Simulation summary

gaseous SnMe3(OPh)⁺, doublet, cation of: trimethyl(phenoxo)tin by ωB97X-D3(BJ) => largest C-Sn-O angle 101 degrees